When LiCu₃SiTe₄ (P222₁) is calculated with HSEsol, the net magnetic moment μ is 0.0 μB per atom.
We ran r²SCAN+rVV10 on IrP₂O₅ (C2) and found that its net magnetic moment μ is 0.0 μB per atom.
When ZnPtCrO₃ (Cm) is calculated with r²SCAN+U (remark: the magnetic order is undecided), the net magnetic moment μ is 0.5 μB per atom.
When NbGe3 (P42/mnm) is calculated with DFT-r2SCAN, the net magnetic moment μ is 0.0 μB per atom.
When NbMoO₂ (Pm) is calculated with DFT-r2SCAN (remark: the magnetic order is undecided), the net magnetic moment μ is 0.2 μB per atom.
We ran r²SCAN+rVV10 on Pt2CrO7 (P63mc) and found that its net magnetic moment μ is 0.0 μB per atom.
We ran DFT-r2SCAN on Cu₂Ge₂O₅ (Cmmm) and found that its net magnetic moment μ is 0.0 μB per atom.
We ran r²SCAN+rVV10 on Ba₅Ti₄Ge(BO₃)₁₀ (R-3c) and found that its net magnetic moment μ is 0.0 μB per atom.
We ran DFT-r2SCAN on ScHfFe6 (P-6m2) and found that its net magnetic moment μ is 1.5 μB per atom.
We ran DFT-r2SCAN on cubic Lu₂Ge₂O₇ and found that its net magnetic moment μ is 0.0 μB per atom.
When BiInSe₂ (C2/m) is calculated with r²SCAN+rVV10, the net magnetic moment μ is 0.0 μB per atom.
When Lu4O5 (Cc) is calculated with DFT-r2SCAN, the net magnetic moment μ is 0.0 μB per atom.
When Hf₂TiN₄ (P6₃/mmc) is calculated with DFT-r2SCAN, the net magnetic moment μ is 0.0 μB per atom.
We ran DFT-r2SCAN on PtHg (P6/mmm) and found that its net magnetic moment μ is 0.0 μB per atom.
We ran r²SCAN+rVV10 on ScHf₃N₅ (P-1) and found that its net magnetic moment μ is 0.0 μB per atom.
We ran r²SCAN+rVV10 on Fr₆Te₂S (I4/mmm) and found that its net magnetic moment μ is 0.0 μB per atom.